First-principles data

r²SCAN predicts that AlTcTh (space group Pnma) has a states at Fermi level with spin-orbit coupling of 0.44 per eV per atom. r²SCAN gives Ti4Co5Zn (space group P4/mmm) (remark: metallic, and in good metals electrons carry most of the heat) a bulk over shear modulus of 1.72, a longitudinal sound speed of 6.29 km/s, a transverse sound speed of 3.60 km/s, a mean sound speed of 4.00 km/s, a Debye temperature of 506 K and a minimum lattice thermal conductivity of 1.4 W/(m K). r²SCAN gives Au3Pd3Ca2 (space group Pmmm) a states at the Fermi level per eV per atom of its element (Ca 3d) of 0.13, a states at the Fermi level per eV per atom of its element (Pd 4d) of 0.064 and a states at the Fermi level per eV per atom of its element (Au 5d) of 0.020. r2SCAN+rVV10 gives TcNaBr5 (space group C2/c) a formation energy of -0.88 eV per atom. r²SCAN gives Co2Zr3 (space group C2/m) a magnetic moment of 0.09 μB per atom. r2SCAN+rVV10 predicts that TiGaBa2Te5 (space group Cmc21) has a field gradient Vzz (Ga) of -3.80 ×10²¹ V/m², a field gradient's asymmetry (Ga) of 0.60, a quadrupole coupling size (Ga) of 15.7 MHz, a highest NQR line (Ga) of 8.32 MHz, a field gradient Vzz (Ti) of 5.96 ×10²¹ V/m² and a field gradient's asymmetry (Ti) of 0.20. r2SCAN+U gives ULi2Br6 (space group C2/m) an electron effective mass of 12.00 electron masses. HSE predicts that Co2YTlCl8 (space group R-3) has a calculated least direct gap of 4.35 eV and a calculated band gap with spin-orbit coupling of 4.31 eV. r2SCAN shifted to the HSE06 gap predicts that BaSn2O3 (space group C2) has a refractive index at long wavelengths of 2.22, an electronic permittivity of 4.92, a refractive index at 589 nm of 2.42, a birefringence at long wavelengths of 0.047, a birefringence at 589 nm of 0.126 and an onset of direct absorption at 1 per μm of 2.66 eV. r2SCAN+rVV10 predicts that ScLa3Se4 (space group Cmmm) has a resistivity times mean free path along worst axis of 15.6 ×10⁻¹⁶ Ω m². r²SCAN gives GaCa2Si (space group P21/m) an interband ε2 (0.5 eV) of 3.5, an interband ε2 (0.75 eV) of 4.0, an interband ε2 (1 eV) of 7.5, an interband ε2 (1.25 eV) of 9.0, an interband ε2 (1.5 eV) of 12 and an interband ε2 (2 eV) of 17. r²SCAN predicts that Al2NiNb3N (space group Fd-3m) has a colour CIELAB (L*) of 76, a colour CIELAB (a*) of 1, a colour CIELAB (b*) of 2 and a colour CIELAB (C*) of 2. r²SCAN gives TiFeP (space group Pnma) a magnetic moment of 0.00 μB per atom. r2SCAN+rVV10 gives UIn3Sc3Te8 (space group R-3m) a mean Bader basin volume (Sc) of 12.2 Å³, a mean Bader basin volume (In) of 27.7 Å³, a mean Bader basin volume (U) of 22.9 Å³ and a mean Bader basin volume (Te) of 41.9 Å³. r2SCAN+U+rVV10 predicts that CrFr2I4 (space group I4/mmm) has a mean Bader basin volume (Fr) of 45.0 Å³, a mean Bader basin volume (Cr) of 13.7 Å³ and a mean Bader basin volume (I) of 49.4 Å³. r²SCAN gives ZnPt2Rh (space group P4/mmm) a plasma frequency of 6.46 eV, a rms Fermi velocity of 5.69 ×10⁵ m/s, a resistivity times mean free path of 7.36 ×10⁻¹⁶ Ω m², a lowest plasma frequency of 6.16 eV, a highest plasma frequency of 6.60 eV and a resistivity times mean free path along best axis of 7.23 ×10⁻¹⁶ Ω m².